DFT results

Co4SnGe7 [P-43m, cubic] by DFT-HSE06 → mean atomic volume 15.0 A^3/atom
Na2BF5 [I4_1/amd, tetragonal] by vdW-DF-cx → mean atomic volume 13.9 A^3/atom
SnSi3 [P-6m2], +1% uniaxial strain along [0001] by DFT-r2SCAN → mean atomic volume 23.6 A^3/atom
Al3PAs2 [Imm2, orthorhombic] by PET-OMAD-S (machine-learned potential) → mean atomic volume 22.0 A^3/atom
Mg2Cd2Zn2Se3S3 [P1, triclinic] by DFT-r2SCAN → mass density 4.234 g/cm^3, avg. NN distance r_NN 2.420 angstrom, lattice parameter a 7.057 angstrom, b-axis length 7.059 angstrom, unit cell dimension c 7.096 angstrom, mean bond length at the Se site for 4-fold coordination 2.543 angstrom
Hf2Zr3Zn [P4/mmm, tetragonal] by HSE12s+SOC → density of electronic states g(E) within roughly 0.2 eV on either side of the Fermi level 1.014 states/eV per atom
MgMoN2 [P63/mmc], -4.5% biaxial strain in the (10-10) plane, other dimensions held by SevenNet-0 (machine-learned potential) → strain energy E_s 109.3 meV per atom, half-trace of the in-plane stress tensor (compression negative) -43.13 GPa
BaZnGeSi2 [I-4m2, tetragonal] by PET-MAD-S 1.6 (machine-learned potential) (remark: without LO-TO splitting) → highest-frequency Γ mode without LO–TO splitting 324 cm-1